Calculated properties

- P2Rb3S8Sm (P21): r2SCAN+rVV10 Pugh ratio (K/G) 2.10, longitudinal acoustic velocity 3.32 km/s, sound velocity vT (shear mode) 1.79 km/s, average elastic wave velocity vm 2.00 km/s, Debye temperature 200 K, minimum lattice thermal conductivity 0.43 W/(m K)
- AuSi2Ti2 (P4/mbm): r²SCAN (remark: metallic, and in good metals electrons carry most of the heat) Pugh ratio (K/G) 1.78, longitudinal acoustic velocity 6.00 km/s, sound velocity vT (shear mode) 3.40 km/s, average elastic wave velocity vm 3.78 km/s, Debye temperature 456 K, minimum lattice thermal conductivity 1.2 W/(m K)
- IrMg2NiO6 (P21/c): r2SCAN+U Pugh ratio (K/G) 2.09, longitudinal acoustic velocity 6.34 km/s, sound velocity vT (shear mode) 3.43 km/s, average elastic wave velocity vm 3.82 km/s, Debye temperature 530 K, minimum lattice thermal conductivity 1.6 W/(m K)
- Ag6Ga2Sr (P4/mmm): r²SCAN (remark: metallic, and in good metals electrons carry most of the heat) Pugh ratio (K/G) 3.80, longitudinal acoustic velocity 3.46 km/s, sound velocity vT (shear mode) 1.53 km/s, average elastic wave velocity vm 1.72 km/s, Debye temperature 190 K, minimum lattice thermal conductivity 0.50 W/(m K)
- Ca2La2NSb2 (I4/mmm): r2SCAN+rVV10 (remark: metallic, and in good metals electrons carry most of the heat) Pugh ratio (K/G) 1.68, longitudinal acoustic velocity 4.61 km/s, sound velocity vT (shear mode) 2.66 km/s, average elastic wave velocity vm 2.95 km/s, Debye temperature 293 K, minimum lattice thermal conductivity 0.62 W/(m K)
- AlGaSc6 (P4/mmm): r²SCAN (remark: metallic, and in good metals electrons carry most of the heat) Pugh ratio (K/G) 1.46, longitudinal acoustic velocity 5.96 km/s, sound velocity vT (shear mode) 3.57 km/s, average elastic wave velocity vm 3.95 km/s, Debye temperature 423 K, minimum lattice thermal conductivity 0.94 W/(m K)
- CaLa2Cu2O6 (I4/mmm): r²SCAN Pugh ratio (K/G) 1.98, longitudinal acoustic velocity 6.22 km/s, sound velocity vT (shear mode) 3.42 km/s, average elastic wave velocity vm 3.81 km/s, Debye temperature 486 K, minimum lattice thermal conductivity 1.3 W/(m K)
- Ta6Nb5Rh (Immm): r²SCAN (remark: metallic, and in good metals electrons carry most of the heat) Pugh ratio (K/G) 3.54, longitudinal acoustic velocity 4.59 km/s, sound velocity vT (shear mode) 2.08 km/s, average elastic wave velocity vm 2.34 km/s, Debye temperature 269 K, minimum lattice thermal conductivity 0.72 W/(m K)
- Mn2N8PtSr8 (C2/m): r²SCAN (remark: metallic, and in good metals electrons carry most of the heat) Pugh ratio (K/G) 1.92, longitudinal acoustic velocity 4.72 km/s, sound velocity vT (shear mode) 2.62 km/s, average elastic wave velocity vm 2.92 km/s, Debye temperature 326 K, minimum lattice thermal conductivity 0.78 W/(m K)
- B3Cu3Pt4 (I-43d): r²SCAN (remark: metallic, and in good metals electrons carry most of the heat) Pugh ratio (K/G) 5.06, longitudinal acoustic velocity 4.46 km/s, sound velocity vT (shear mode) 1.77 km/s, average elastic wave velocity vm 2.00 km/s, Debye temperature 262 K, minimum lattice thermal conductivity 0.86 W/(m K)
- Hf6RuSn2 (P-62m): r²SCAN (remark: metallic, and in good metals electrons carry most of the heat) Pugh ratio (K/G) 2.17, longitudinal acoustic velocity 4.08 km/s, sound velocity vT (shear mode) 2.18 km/s, average elastic wave velocity vm 2.44 km/s, Debye temperature 263 K, minimum lattice thermal conductivity 0.62 W/(m K)
- AlBa3N3 (P21/c): r²SCAN Pugh ratio (K/G) 2.55, longitudinal acoustic velocity 4.09 km/s, sound velocity vT (shear mode) 2.07 km/s, average elastic wave velocity vm 2.32 km/s, Debye temperature 256 K, minimum lattice thermal conductivity 0.63 W/(m K)
- Na3S3Sb (P213): r²SCAN Pugh ratio (K/G) 1.93, longitudinal acoustic velocity 3.81 km/s, sound velocity vT (shear mode) 2.11 km/s, average elastic wave velocity vm 2.35 km/s, Debye temperature 245 K, minimum lattice thermal conductivity 0.55 W/(m K)
- AlMn2Zn (P4/mmm): r²SCAN (remark: metallic, and in good metals electrons carry most of the heat) Pugh ratio (K/G) 1.36, longitudinal acoustic velocity 5.33 km/s, sound velocity vT (shear mode) 3.25 km/s, average elastic wave velocity vm 3.59 km/s, Debye temperature 442 K, minimum lattice thermal conductivity 1.1 W/(m K)
- skutterudite RhSb3: r²SCAN Pugh ratio (K/G) 1.63, longitudinal acoustic velocity 4.80 km/s, sound velocity vT (shear mode) 2.79 km/s, average elastic wave velocity vm 3.09 km/s, Debye temperature 314 K, minimum lattice thermal conductivity 0.67 W/(m K)
- IrO9V3 (C2/c): r2SCAN+U Pugh ratio (K/G) 1.71, longitudinal acoustic velocity 4.54 km/s, sound velocity vT (shear mode) 2.60 km/s, average elastic wave velocity vm 2.89 km/s, Debye temperature 346 K, minimum lattice thermal conductivity 0.88 W/(m K)